DFT results

Crystal	Symmetry	Method	Bulk modulus [GPa]	measured
LaYO$_{4}$	Cm	DFT-r2SCAN	141	-
strontium hafnium nitride (Sr$_{4}$HfN$_{4}$)	P$\bar{1}$	DFT-r2SCAN	77	-
Al$_{2}$ZnMnSb$_{2}$Te$_{2}$	R3m	r2SCAN+rVV10	52	-
neodymium aluminum oxide (Nd$_{2}$AlO$_{3}$)	Immm	DFT-PBEsol	151	-
NbRu4Ga3	Im-3m	DFT-r2SCAN	237	-
FeMn$_{8}$Ge$_{7}$N$_{16}$	P2	DFT-r2SCAN	167	-
indium gallium nitride (InGa$_{3}$N$_{4}$)	P6$_{3}$mc	DFT-r2SCAN	180	-
TiNa$_{2}$OS$_{2}$	P2$_{1}$/c	r2SCAN+rVV10	34	-
tantalum telluride (Ta$_{3}$Te$_{2}$)	I4/mmm	r2SCAN+rVV10	69	-
lithium rhodium hydride (Li$_{2}$RhH$_{3}$)	Cmmm	DFT-r2SCAN	90	-
barium vanadium oxide (Ba$_{2}$V$_{3}$O$_{9}$)	P2$_{1}$	r2SCAN+U	54	-
barium tin vanadium oxide (BaSnV$_{2}$O$_{7}$)	Pc	r2SCAN+rVV10	41	-
silver magnesium scandium sulfide (AgMg$_{2}$ScS$_{4}$)	P2/m	DFT-r2SCAN	82	-
Sm3O4F	R-3m	DFT-r2SCAN	141	-
InCsSb$_{3}$As	P1	r2SCAN+rVV10	17	-
tetrarooseveltite (bismuth arsenate)	-	DFT-r2SCAN	143	-
GaAlSi2As2	P63mc	r2SCAN+rVV10	81	-
Al$_{2}$ZnSiAs$_{4}$	I$\bar{4}$2m	DFT-r2SCAN	76	-
SrPo	Fm-3m	r2SCAN+rVV10	33	-
zirconium aluminum carbide (Zr$_{8}$Al$_{4}$C$_{11}$)	P6$_{3}$/mmc	DFT-r2SCAN	209	-
intermetallic LiIn$_{2}$Pb	P4/mmm	DFT-r2SCAN	40	-
aluminum bismuth antimonide (Al$_{2}$BiSb)	I$\bar{4}$2d	r2SCAN+rVV10	52	-
silica	C2/m	DFT-r2SCAN	100	SiO2 (amorphous, fused silica): bulk modulus = 36.6 GPa
Zr$_{2}$O$_{3}$S	P4/nmm	DFT-r2SCAN	210	-
MoSi$_{12}$As$_{6}$	R$\bar{3}$	DFT-r2SCAN	54	-
molybdenum pentoxide	C2/c	r2SCAN+U	127	-
sodium lithium carbide (NaLiC$_{12}$)	Pmmm	DFT-r2SCAN	146	-
CaYNbVO6	Pc	r2SCAN+U	165	-
Hf$_{3}$YO$_{3}$N$_{3}$	R$\bar{3}$	DFT-r2SCAN	199	-
aluminum niobium oxide (AlNb$_{2}$O$_{6}$)	P4$_{2}$/mnm	DFT-r2SCAN	248	-
CoZnIn2	P42/mnm	DFT-r2SCAN	90	-
TlTaO3	Fd-3m	DFT-r2SCAN	149	-